| formula | symmetry | functional | ρλ along the c-axis [10⁻¹⁶ Ω m²] |
|---|---|---|---|
| RhPtNi2Ge2 | P4mm | DFT-r2SCAN | 15.86 |
| rhombohedral Al₂CuRu | R3m | AM05 | 8.159 |
| tetragonal Ga₂Ir₂La | I4/mmm | DFT-r2SCAN | 9.171 |
| tetragonal GaCuZr₄ | I422 | DFT-r2SCAN | 21.30 |